one-shot HSE06 on r2SCAN+rVV10 orbitals and geometries predicts that an antipolar o-Hf₀.₅Zr₀.₅O₂ (100) film (Pbca, freestanding, 6 cation layers thick) (planes indexed in a 10.0 × 5.2 × 5.1 Å lattice, alternating hafnium and zirconium planes, NH replacing oxygen at 2 site(s) per 27 Å² on each face) (remark: not checked against measurements; the bare film is only metastable) has a ΔE per O → NH substitution vs. the bare slab (NH₃ in, H₂O out, negative if favorable) of 0.823 eV. r2SCAN+rVV10 gives a C atom (bonded to H and 2 C; one of 5 alike) of intact adsorbed aniline on bixbyite In₂O₃ exposing an adsorbate-free (111) plane (adsorbed at a surface density of 0.56 × 10¹⁴ per cm²) a d_C-H of 1.09 Å, a shortest C–C bond length of 1.39 Å, a maximum bond distance r_max(C–C) of 1.40 Å and a vertical position with respect to the top non-H surface atom prior to adsorption of 1.7 Å. r2SCAN ΔSCF on HSE06 geometries gives an O atom (bonded to 3 Al at 1.82 to 1.87 Å; 2.0 Å from the defect's centre; 1.3 Å into the amorphous Al2O3 from the interface) at an O vacancy (charge +2; 0.6 Å into the amorphous In3GaZn2O8 from the interface) in a stack of all-amorphous Al₂O₃-on-In₃GaZn₂O₈ stack (remark: atoms' shifts narrowly missed their lab check; one small model of the interface; includes a wider rearrangement of the stack; atoms move off their sites) an O 1s chemical shift from the average binding energy in the bulk-like region of the amorphous Al₂O₃ in the absence of the defect of 1.24 eV. rev-vdW-DF2 on r2SCAN+rVV10 geometries gives the reaction Ge-Se + HF → Ge-F + H-Se of one molecule with one Ge-Se bond in glassy GeSe₂ (one typical bond, r = 2.37 Å, θ(Ge–Se–Ge) = 98°, nearest neighbors of attacked Ge: 4 Se, of leaving Se: 2 Ge) (remark: barely checked against measurements; a learned potential made the glass; probably about 0.2 eV too low, to judge by coupled cluster on molecules; the highest of 2 saddles) a barrier height ΔE‡ relative to the infinitely separated molecule and glass of 0.90 eV and an activation energy relative to the molecule's lowest-energy state next to the bond of 1.29 eV. binary-encounter-Bethe (BEB) theory on G0W0 levels//ωB97X-D3(BJ) gives gaseous Sr(O2CH) (name: (formato)strontium) (remark: not checked against measurements) an electron energy at the peak of the ionisation cross section of 60 eV. PBEsol on rescaled r2SCAN geometries predicts that a substrate-free layer, 0.75 nm thick, parallel to the (101) plane of CuAl₂ [I4/mcm, #140] (12-atomic-layer slab, both surfaces Al-terminated, unrelaxed spacing of 0.34 Å to the subsurface Cu layer, ordered Cl adlayer (4.3 atoms/nm²) on the top surface, T = 300 K, transport along [1-1-1]) (remark: not checked against measurements) has a Sharvin conductance per unit width with EF shifted by -0.2 eV of 4.71 G₀/nm, a Sharvin conductance per unit width with EF shifted by -0.1 eV of 4.99 G₀/nm, a Sharvin conductance per unit width with EF shifted by +0.1 eV of 5.28 G₀/nm and a Sharvin conductance per unit width with EF shifted by +0.2 eV of 4.33 G₀/nm. rev-vdW-DF2 predicts that an AlCl₃ adsorbate on Al-terminated RuAl(100) bearing 13.0 F atoms nm⁻² (supercell area of 1.07 nm²) (remark: this method missed its lab check on clean surfaces; the surface itself rearranges; the layer rearranges into a higher form than its reference, and a lower one may exist; it binds differently on the clean surface) has an adsorption energy penalty vs. the clean surface (positive = weaker binding) of 1.06 eV. HSE06//r2SCAN+rVV10 predicts that the reaction HCl(g) → HCl(surface, split or whole) on initially bare diamond(100), with symmetric dimers (2×1), after adsorbing 7.9 HCl per nm² (1.01 nm² supercell) (remark: r2SCAN+rVV10 missed its lab check on metals; r2SCAN+rVV10's magnetism here may be an artefact) has an average ΔE of reaction over the coverage range from zero to the present coverage of -3.04 eV and a mean differential reaction energy over the coverage step from 4.0 per nm² to this coverage of -2.80 eV. r²SCAN predicts that a Zn atom (bonded to 4 O; 1.98 Å from the defect) at an O vacancy holding one H (charge +1; as H on metal; the missing O was bonded to 1 Ga and 3 Zn; nearest metals Zn at 1.9 Å, Ga at 2.0 Å, Zn at 2.0 Å, Zn at 2.4 Å and Zn at 3.1 Å) in amorphous gallium zinc oxide with an atomic Ga:Zn ratio of 1:5 (remark: not checked against measurements; a learned potential made the glass; without the cell's charged background, about 0.2 eV higher per unit of positive charge; with the core hole its sign may differ) has an initial-state Zn 1s binding energy relative to the average for zinc in the defect-free film of -0.26 eV and a Zn 1s BE shift (initial state only, same atom, defective minus pristine) of -0.41 eV. r2SCAN+rVV10 gives bare SrO-terminated tetragonal SrTiO₃(001) after adsorption of 14.9 HF per nm² (1.21 nm² supercell) (remark: a rebuilt layer, which a real surface needn't reach; from a provisional projection) a mean ICOHP of the intact back bonds to Sr, Ti before the modification (surface O bonded to 1 H of the added atoms) of -2.81 eV and a mean ICOHP of the intact back bonds to Sr, Ti after the modification (surface O bonded to 1 H of the added atoms) of -1.77 eV. r²SCAN gives 3C-SiC (F-43m) with Cd on 3.12% of the C sites (1.5×10²¹ cm⁻³) (periodic array of neutral dopants, at the undoped r2SCAN lattice, no spin-orbit coupling) (remark: not checked against measurements; its carriers are neither clearly free nor bound) a Cd character of the CBM of 5.3 % and a spin splitting at the bottom of the conduction band (E_minority − E_majority) of 0.062 eV. r2SCAN on HSE06 geometries gives the phosphorus-scandium pair (P_Si–Sc_Si) in 4H-SiC [P6₃mc, #186] (4H polytype, charge state +1, S = 1/2, both on quasi-cubic Si sites, approximately C1 symmetry) a combined contribution of all carbon atoms to the net spin magnetisation of 0.88 electrons, a combined contribution of all phosphorus atoms to the net spin magnetisation of 0.00 electrons, a combined contribution of all scandium atoms to the net spin magnetisation of 0.11 electrons and a combined contribution of all silicon atoms to the net spin magnetisation of 0.02 electrons. LAK with a full core hole on r2SCAN geometries predicts that an O atom (neighbours Zn at 1.95 Å (which has 4 O), Zn at 2.03 Å (4 O), Zn at 2.06 Å (4 O), In at 2.18 Å (6 O)) in amorphous indium zinc oxide with an atomic In:Zn ratio of 1:2 (no defects, quench #6, broadening = 1 eV, energy calibrated to expt. ZnO peak) (remark: not checked against measurements; a learned potential made the glass) has a X-ray absorption cross-section σ at O K-edge peak 1 of 3 of 1.21 Mb, a X-ray absorption cross-section σ at the 2nd of 3 O K-edge peaks of 0.82 Mb and an O K-edge XANES peak cross-section (peak 3 of 3) of 0.36 Mb. r²SCAN gives grain boundary diffusion of Re in bcc Mo along the Σ5(210)[001] symmetric tilt boundary (remark: this method missed its lab check; may depend on the cell's width) an energy of the Re–vacancy complex on Mo sites above the most stable Re configuration there of 0.60 eV. r2SCAN+rVV10//rev-vdW-DF2 gives the reaction Rh(CH2CHCHCH2)(Cp)* → Rh(CH2CHCHCH2)* + (Cp)* on Rh(100) (remark: this method puts whole depositions too far uphill; an adsorbate's ring lies on the surface, and has nearly left its metal) a reaction energy E_rxn, non-interacting separate adsorbates of -0.73 eV. rev-vdW-DF2 gives Ru(CH3NC(CH3)NCH2)(Me-amd)(CO)2 adsorbed on Ru(0001) precovered with 12.6 Si per nm² (1.59 nm² cell, Me-amd: N,N'-dimethylacetamidinate) (remark: the surface itself rearranges; the layer rearranges into a higher form than its reference, and a lower one may exist; an adsorbed state may be short-lived; the layer has a lower arrangement that the search missed; the search may have missed a lower arrangement of the layer) a d(Ru_ads–Si_surf), shortest of 2.53 Å, a d(C_ads–Si_surf), shortest of 1.96 Å, a d(N_ads–Si_surf), shortest of 1.80 Å, a maximum Ru-N bond length within the adsorbate of 2.17 Å, a maximum C-N bond length within the adsorbate of 1.50 Å and a longest C–C bond in the adsorbed species of 1.52 Å.